Calculated properties

rev-vdW-DF2 run on Si(110) surface with all other sites capped by H, band of the bend of SiH bonded to Ge and two Si (mixed with the bend of SiH bonded to three Si; 2 modes per cell) at the reacting site after the step SiH2Cl2(g) → SiHCl2* + H* (at two bonded surface atoms (bare Ge and bare Ge)), 1.3 nm² per periodic cell (remark: not checked against measurements; the product may have lower forms) finished: IR intensity per cell with the field normal to the surface = 2.3 km/mol